DFT results

1. rhombohedral EuSnBr4 (R-3m): r2SCAN+rVV10 Eu 5d electron count per atom (filled states) 1.2, Eu 4f electron count per atom (filled states) 6.9, barycentre of the filled part of the Eu 4f band referenced to the Fermi energy -0.14 eV, Sn 5s electron count per atom (filled states) 2.0, barycentre of the filled part of the Sn 5s band referenced to the Fermi energy -7.08 eV, Sn 5p electron count per atom (filled states) 1.4
2. MAB phase Mn2AlB2 (Cmmm): DFT-r2SCAN average net Bader charge per Mn atom 0.26 e, average net Bader charge per Al atom 1.51 e, average net Bader charge per B atom -1.01 e
3. Mn3O5 (P-1): r2SCAN+U elastic constant C24 33.9 GPa, elastic constant C25 8.5 GPa, elastic constant C26 -6.8 GPa, elastic constant C34 15.9 GPa, elastic constant C35 14.4 GPa, elastic constant C36 -2.1 GPa
4. C24H24B2O6 (P-1): DFT-HSE06 theoretical Eg (direct) 3.92 eV, theoretical electronic band gap Eg with SOC included 3.92 eV
5. orthorhombic Sc6NiRh5 (Immm): DFT-r2SCAN atomic volume 16.4 Å^3/atom
6. Ca4ZnAl3 (Pmm2): DFT-r2SCAN shear modulus 21.4 GPa, Young's modulus 52.7 GPa, negative ratio of transverse to axial strain 0.23, volumetric mass density 2.35 g/cc, modulus of hydrostatic compression 26.6 GPa, Ranganathan–Ostoja-Starzewski anisotropy index 4.2
7. orthorhombic LaY2Pt (Cmcm): DFT-r2SCAN average Bader volume per La atom 32.0 Å3, average Bader volume per Y atom 24.1 Å3, average Bader volume per Pt atom 38.0 Å3
8. monoclinic Rb4Br3F (P2/c): DFT-HSE06 theoretical Eg (direct) 5.37 eV, theoretical electronic band gap Eg with SOC included 5.23 eV, theoretical SOC-corrected minimum direct gap 5.23 eV